pyrochlore yttrium digermanate in Fd-3m, temperature: 300, mass of: Y, mass: 45.0
functional: Boltzmann equation in r²SCAN, with Y's mass set to 45
r2SCAN Boltzmann-transport lattice thermal conductivity κ_lat at 300 K, averaged over x, y and z, with the mass of one element artificially changed: 8.05 W m-1 K-1
largest eigenvalue of κ_lat (r2SCAN, phonon BTE, T = 300 K, one element's mass altered): 8.05 W m-1 K-1
lattice thermal conductivity along the least conductive direction at 300 K (BTE, r2SCAN, one element's atomic mass modified): 8.05 W m-1 K-1
κ_lat anisotropy ratio (max/min) at 300 K from the r2SCAN phonon BTE with mass substitution on a single element: 1.00
mean phonon thermal conductivity of the isotopically pure crystal at 300 K from the Boltzmann transport equation in r2SCAN, with the mass of one element altered: 8.10 W m-1 K-1
mean fractional linewidth ⟨Γ/ω⟩ at T = 300 K from the phonon BTE (r2SCAN, one element assigned a different mass): 2.17 %

zinc beryllium oxide Zn₂BeO₃ in Cmc2₁, temperature: 300, mass of: Be, mass: 24.3
functional: Boltzmann equation in r²SCAN, with Be's mass set to 24.3
r2SCAN Boltzmann-transport lattice thermal conductivity κ_lat at 300 K, averaged over x, y and z, with the mass of one element artificially changed: 20.08 W m-1 K-1
largest eigenvalue of κ_lat (r2SCAN, phonon BTE, T = 300 K, one element's mass altered): 20.88 W m-1 K-1
lattice thermal conductivity along the least conductive direction at 300 K (BTE, r2SCAN, one element's atomic mass modified): 18.57 W m-1 K-1
κ_lat anisotropy ratio (max/min) at 300 K from the r2SCAN phonon BTE with mass substitution on a single element: 1.12
mean phonon thermal conductivity of the isotopically pure crystal at 300 K from the Boltzmann transport equation in r2SCAN, with the mass of one element altered: 21.07 W m-1 K-1
mean fractional linewidth ⟨Γ/ω⟩ at T = 300 K from the phonon BTE (r2SCAN, one element assigned a different mass): 1.06 %

cooperite (platinous sulfide), temperature: 300, mass of: S, mass: 20.0
functional: Boltzmann equation in r²SCAN, with S's mass set to 20
r2SCAN Boltzmann-transport lattice thermal conductivity κ_lat at 300 K, averaged over x, y and z, with the mass of one element artificially changed: 71.29 W m-1 K-1
largest eigenvalue of κ_lat (r2SCAN, phonon BTE, T = 300 K, one element's mass altered): 72.41 W m-1 K-1
lattice thermal conductivity along the least conductive direction at 300 K (BTE, r2SCAN, one element's atomic mass modified): 69.05 W m-1 K-1
κ_lat anisotropy ratio (max/min) at 300 K from the r2SCAN phonon BTE with mass substitution on a single element: 1.05
mean phonon thermal conductivity of the isotopically pure crystal at 300 K from the Boltzmann transport equation in r2SCAN, with the mass of one element altered: 74.06 W m-1 K-1
mean fractional linewidth ⟨Γ/ω⟩ at T = 300 K from the phonon BTE (r2SCAN, one element assigned a different mass): 0.36 %

AlTe (aluminium monotelluride) in P6₃/mmc, temperature: 300, mass of: Al, mass: 114.8
functional: Boltzmann equation in r²SCAN+rVV10, with Al's mass set to 114.8
r2SCAN Boltzmann-transport lattice thermal conductivity κ_lat at 300 K, averaged over x, y and z, with the mass of one element artificially changed: 10.02 W m-1 K-1
largest eigenvalue of κ_lat (r2SCAN, phonon BTE, T = 300 K, one element's mass altered): 14.32 W m-1 K-1
lattice thermal conductivity along the least conductive direction at 300 K (BTE, r2SCAN, one element's atomic mass modified): 1.43 W m-1 K-1
κ_lat anisotropy ratio (max/min) at 300 K from the r2SCAN phonon BTE with mass substitution on a single element: 10.00
mean phonon thermal conductivity of the isotopically pure crystal at 300 K from the Boltzmann transport equation in r2SCAN, with the mass of one element altered: 10.19 W m-1 K-1
mean fractional linewidth ⟨Γ/ω⟩ at T = 300 K from the phonon BTE (r2SCAN, one element assigned a different mass): 0.78 %

sulvanite-type copper vanadium telluride, temperature: 300, mass of: V, mass: 180.9
functional: Boltzmann equation in r²SCAN+rVV10, with V's mass set to 180.9
r2SCAN Boltzmann-transport lattice thermal conductivity κ_lat at 300 K, averaged over x, y and z, with the mass of one element artificially changed: 5.78 W m-1 K-1
largest eigenvalue of κ_lat (r2SCAN, phonon BTE, T = 300 K, one element's mass altered): 5.78 W m-1 K-1
lattice thermal conductivity along the least conductive direction at 300 K (BTE, r2SCAN, one element's atomic mass modified): 5.78 W m-1 K-1
κ_lat anisotropy ratio (max/min) at 300 K from the r2SCAN phonon BTE with mass substitution on a single element: 1.00
mean phonon thermal conductivity of the isotopically pure crystal at 300 K from the Boltzmann transport equation in r2SCAN, with the mass of one element altered: 5.85 W m-1 K-1
mean fractional linewidth ⟨Γ/ω⟩ at T = 300 K from the phonon BTE (r2SCAN, one element assigned a different mass): 0.96 %

ZnHfN2 in P3m1, temperature: 300, mass of: Hf, mass: 72.6
functional: Boltzmann equation in r²SCAN, with Hf's mass set to 72.6
r2SCAN Boltzmann-transport lattice thermal conductivity κ_lat at 300 K, averaged over x, y and z, with the mass of one element artificially changed: 8.82 W m-1 K-1
largest eigenvalue of κ_lat (r2SCAN, phonon BTE, T = 300 K, one element's mass altered): 9.40 W m-1 K-1
lattice thermal conductivity along the least conductive direction at 300 K (BTE, r2SCAN, one element's atomic mass modified): 7.67 W m-1 K-1
κ_lat anisotropy ratio (max/min) at 300 K from the r2SCAN phonon BTE with mass substitution on a single element: 1.22
mean phonon thermal conductivity of the isotopically pure crystal at 300 K from the Boltzmann transport equation in r2SCAN, with the mass of one element altered: 8.95 W m-1 K-1
mean fractional linewidth ⟨Γ/ω⟩ at T = 300 K from the phonon BTE (r2SCAN, one element assigned a different mass): 3.35 %

lead tungsten oxide-III in P2₁/c, temperature: 300, mass of: Pb, mass: 40.0
functional: Boltzmann equation in r²SCAN, with Pb's mass set to 40
r2SCAN Boltzmann-transport lattice thermal conductivity κ_lat at 300 K, averaged over x, y and z, with the mass of one element artificially changed: 1.02 W m-1 K-1
largest eigenvalue of κ_lat (r2SCAN, phonon BTE, T = 300 K, one element's mass altered): 1.21 W m-1 K-1
lattice thermal conductivity along the least conductive direction at 300 K (BTE, r2SCAN, one element's atomic mass modified): 0.82 W m-1 K-1
κ_lat anisotropy ratio (max/min) at 300 K from the r2SCAN phonon BTE with mass substitution on a single element: 1.48
mean phonon thermal conductivity of the isotopically pure crystal at 300 K from the Boltzmann transport equation in r2SCAN, with the mass of one element altered: 1.02 W m-1 K-1
mean fractional linewidth ⟨Γ/ω⟩ at T = 300 K from the phonon BTE (r2SCAN, one element assigned a different mass): 6.26 %

YWB4 in Pbam, temperature: 300, mass of: Y, mass: 110.0
functional: Boltzmann equation in r²SCAN, with Y's mass set to 110
r2SCAN Boltzmann-transport lattice thermal conductivity κ_lat at 300 K, averaged over x, y and z, with the mass of one element artificially changed: 44.08 W m-1 K-1
largest eigenvalue of κ_lat (r2SCAN, phonon BTE, T = 300 K, one element's mass altered): 56.83 W m-1 K-1
lattice thermal conductivity along the least conductive direction at 300 K (BTE, r2SCAN, one element's atomic mass modified): 34.87 W m-1 K-1
κ_lat anisotropy ratio (max/min) at 300 K from the r2SCAN phonon BTE with mass substitution on a single element: 1.63
mean phonon thermal conductivity of the isotopically pure crystal at 300 K from the Boltzmann transport equation in r2SCAN, with the mass of one element altered: 46.47 W m-1 K-1
mean fractional linewidth ⟨Γ/ω⟩ at T = 300 K from the phonon BTE (r2SCAN, one element assigned a different mass): 0.35 %

AlN (aluminium nitride), temperature: 300, grain: 20, mass of: N, mass: 86.6
functional: Boltzmann equation in r²SCAN+rVV10, with N's mass set to 86.6
r2SCAN Boltzmann-transport lattice thermal conductivity κ_lat at 300 K, averaged over x, y and z, with the mass of one element artificially changed: 181.77 W m-1 K-1
largest eigenvalue of κ_lat (r2SCAN, phonon BTE, T = 300 K, one element's mass altered): 183.88 W m-1 K-1
lattice thermal conductivity along the least conductive direction at 300 K (BTE, r2SCAN, one element's atomic mass modified): 177.54 W m-1 K-1
κ_lat anisotropy ratio (max/min) at 300 K from the r2SCAN phonon BTE with mass substitution on a single element: 1.04
mean phonon thermal conductivity of the isotopically pure crystal at 300 K from the Boltzmann transport equation in r2SCAN, with the mass of one element altered: 182.82 W m-1 K-1
mean fractional linewidth ⟨Γ/ω⟩ at T = 300 K from the phonon BTE (r2SCAN, one element assigned a different mass): 0.33 %

MgCo₂O₄ (magnesium cobaltite) in P4₁22, temperature: 300, mass of: Co, mass: 27.0
functional: Boltzmann equation in r²SCAN, with Co's mass set to 27
remark: without scattering by spins
r2SCAN Boltzmann-transport lattice thermal conductivity κ_lat at 300 K, averaged over x, y and z, with the mass of one element artificially changed: 34.15 W m-1 K-1
largest eigenvalue of κ_lat (r2SCAN, phonon BTE, T = 300 K, one element's mass altered): 35.46 W m-1 K-1
lattice thermal conductivity along the least conductive direction at 300 K (BTE, r2SCAN, one element's atomic mass modified): 33.49 W m-1 K-1
κ_lat anisotropy ratio (max/min) at 300 K from the r2SCAN phonon BTE with mass substitution on a single element: 1.06
mean phonon thermal conductivity of the isotopically pure crystal at 300 K from the Boltzmann transport equation in r2SCAN, with the mass of one element altered: 34.62 W m-1 K-1
κ_L along a at 300 K (BTE, r2SCAN, one element's mass modified): 33.49 W m-1 K-1

2H-tungsten(IV) sulfide, temperature: 300, mass of: S, mass: 127.6
functional: Boltzmann equation in r²SCAN+rVV10, with S's mass set to 127.6
r2SCAN Boltzmann-transport lattice thermal conductivity κ_lat at 300 K, averaged over x, y and z, with the mass of one element artificially changed: 42.73 W m-1 K-1
largest eigenvalue of κ_lat (r2SCAN, phonon BTE, T = 300 K, one element's mass altered): 62.62 W m-1 K-1
lattice thermal conductivity along the least conductive direction at 300 K (BTE, r2SCAN, one element's atomic mass modified): 2.97 W m-1 K-1
κ_lat anisotropy ratio (max/min) at 300 K from the r2SCAN phonon BTE with mass substitution on a single element: 21.12
mean phonon thermal conductivity of the isotopically pure crystal at 300 K from the Boltzmann transport equation in r2SCAN, with the mass of one element altered: 43.81 W m-1 K-1
mean fractional linewidth ⟨Γ/ω⟩ at T = 300 K from the phonon BTE (r2SCAN, one element assigned a different mass): 0.23 %

MgPtTeO₆ in P4₂nm, temperature: 300, mass of: Mg, mass: 65.4
functional: Boltzmann equation in r²SCAN, with Mg's mass set to 65.4
r2SCAN Boltzmann-transport lattice thermal conductivity κ_lat at 300 K, averaged over x, y and z, with the mass of one element artificially changed: 27.54 W m-1 K-1
largest eigenvalue of κ_lat (r2SCAN, phonon BTE, T = 300 K, one element's mass altered): 32.67 W m-1 K-1
lattice thermal conductivity along the least conductive direction at 300 K (BTE, r2SCAN, one element's atomic mass modified): 24.98 W m-1 K-1
κ_lat anisotropy ratio (max/min) at 300 K from the r2SCAN phonon BTE with mass substitution on a single element: 1.31
mean phonon thermal conductivity of the isotopically pure crystal at 300 K from the Boltzmann transport equation in r2SCAN, with the mass of one element altered: 28.62 W m-1 K-1
mean fractional linewidth ⟨Γ/ω⟩ at T = 300 K from the phonon BTE (r2SCAN, one element assigned a different mass): 0.59 %

Mg₂BeSi₃P₆ in I-42d, temperature: 300, mass of: Be, mass: 24.3
functional: Boltzmann equation in r²SCAN, with Be's mass set to 24.3
r2SCAN Boltzmann-transport lattice thermal conductivity κ_lat at 300 K, averaged over x, y and z, with the mass of one element artificially changed: 18.29 W m-1 K-1
largest eigenvalue of κ_lat (r2SCAN, phonon BTE, T = 300 K, one element's mass altered): 19.00 W m-1 K-1
lattice thermal conductivity along the least conductive direction at 300 K (BTE, r2SCAN, one element's atomic mass modified): 16.86 W m-1 K-1
κ_lat anisotropy ratio (max/min) at 300 K from the r2SCAN phonon BTE with mass substitution on a single element: 1.13
mean phonon thermal conductivity of the isotopically pure crystal at 300 K from the Boltzmann transport equation in r2SCAN, with the mass of one element altered: 18.53 W m-1 K-1
mean fractional linewidth ⟨Γ/ω⟩ at T = 300 K from the phonon BTE (r2SCAN, one element assigned a different mass): 0.57 %

AlCr(BO₃)₂ in R-3, temperature: 300, grain: 20, mass of: B, mass: 27.0
functional: Boltzmann equation in r²SCAN, with B's mass set to 27
remark: without scattering by spins
r2SCAN Boltzmann-transport lattice thermal conductivity κ_lat at 300 K, averaged over x, y and z, with the mass of one element artificially changed: 39.35 W m-1 K-1
largest eigenvalue of κ_lat (r2SCAN, phonon BTE, T = 300 K, one element's mass altered): 41.93 W m-1 K-1
lattice thermal conductivity along the least conductive direction at 300 K (BTE, r2SCAN, one element's atomic mass modified): 34.19 W m-1 K-1
κ_lat anisotropy ratio (max/min) at 300 K from the r2SCAN phonon BTE with mass substitution on a single element: 1.23
mean phonon thermal conductivity of the isotopically pure crystal at 300 K from the Boltzmann transport equation in r2SCAN, with the mass of one element altered: 40.89 W m-1 K-1
κ_L along a at 300 K (BTE, r2SCAN, one element's mass modified): 41.93 W m-1 K-1

Al2SiO5 in Pnnm, temperature: 300, mass of: O, mass: 4.0
functional: Boltzmann equation in r²SCAN, with O's mass set to 4
r2SCAN Boltzmann-transport lattice thermal conductivity κ_lat at 300 K, averaged over x, y and z, with the mass of one element artificially changed: 20.45 W m-1 K-1
largest eigenvalue of κ_lat (r2SCAN, phonon BTE, T = 300 K, one element's mass altered): 25.54 W m-1 K-1
lattice thermal conductivity along the least conductive direction at 300 K (BTE, r2SCAN, one element's atomic mass modified): 14.24 W m-1 K-1
κ_lat anisotropy ratio (max/min) at 300 K from the r2SCAN phonon BTE with mass substitution on a single element: 1.79
mean phonon thermal conductivity of the isotopically pure crystal at 300 K from the Boltzmann transport equation in r2SCAN, with the mass of one element altered: 20.55 W m-1 K-1
mean fractional linewidth ⟨Γ/ω⟩ at T = 300 K from the phonon BTE (r2SCAN, one element assigned a different mass): 1.60 %

ordered Mg₀.₅Zn₀.₅O in Pmc2₁, temperature: 300, mass of: Mg, mass: 65.4
functional: Boltzmann equation in r²SCAN, with Mg's mass set to 65.4
r2SCAN Boltzmann-transport lattice thermal conductivity κ_lat at 300 K, averaged over x, y and z, with the mass of one element artificially changed: 46.04 W m-1 K-1
largest eigenvalue of κ_lat (r2SCAN, phonon BTE, T = 300 K, one element's mass altered): 48.72 W m-1 K-1
lattice thermal conductivity along the least conductive direction at 300 K (BTE, r2SCAN, one element's atomic mass modified): 41.69 W m-1 K-1
κ_lat anisotropy ratio (max/min) at 300 K from the r2SCAN phonon BTE with mass substitution on a single element: 1.17
mean phonon thermal conductivity of the isotopically pure crystal at 300 K from the Boltzmann transport equation in r2SCAN, with the mass of one element altered: 51.81 W m-1 K-1
mean fractional linewidth ⟨Γ/ω⟩ at T = 300 K from the phonon BTE (r2SCAN, one element assigned a different mass): 0.73 %